{"compound": "KCo2F6", "space_group": "F-43m", "method": "HSE06", "theoretical least direct gap [eV]": 2.24, "density [g/cm³]": 3.60, "energy above competing phases [meV/atom]": 39}
{"compound": "PbSO4", "space_group": "No. 121", "experiment": "PbSO4 (Pnma): density 6.34 g/cm³ (given as specific gravity)", "method": "r2SCANh", "theoretical least direct gap [eV]": 5.65, "theoretical band gap with spin-orbit coupling [eV]": 4.94, "density [g/cm³]": 5.71, "energy above competing phases [meV/atom]": 11}